First-principles data

compound & symmetry & theory & result \\
\hline
TiMnGa5 & #123 & r2SCAN & largest spin moment within a sphere 2.73 μB \\
TiMnRh6 & #123 & r2SCAN & largest spin moment within a sphere 3.77 μB \\
Ca2MnIr4Ga3 & #115 & r2SCAN & largest spin moment within a sphere 3.65 μB \\
VCuZn3 & #12 & r2SCAN & largest spin moment within a sphere 1.37 μB \\
MnBPO & #26 & r2SCAN & largest spin moment within a sphere 3.96 μB; best other order less best altermagnet -74 meV per magnetic atom \\
CaMo2O4 & #59 & r2SCAN+U & largest spin moment within a sphere 1.67 μB; mean spin splitting in the top 1 eV of filled states 0.006 eV; mean spin splitting in the bottom 1 eV of empty states 0.009 eV; best other order less best altermagnet 0.5 meV per magnetic atom \\
CaCrRhP2 & I-4m2 & r2SCAN & largest spin moment within a sphere 2.57 μB \\
MgFeTiO4 & #91 & r2SCAN+U & largest spin moment within a sphere 3.34 μB; best other order less best altermagnet -0.9 meV per magnetic atom \\
AcFeTh2N5 & #140 & r2SCAN & largest spin moment within a sphere 2.60 μB \\
Li2NiSn3O8 & #166 & r2SCAN+U & largest spin moment within a sphere 1.70 μB \\
Mn2CrSe4 & #2 & r2SCAN & largest spin moment within a sphere 3.99 μB \\
La5CoSn2 & #55 & r2SCAN & largest spin moment within a sphere 0.58 μB; best other order less best altermagnet -14 meV per magnetic atom \\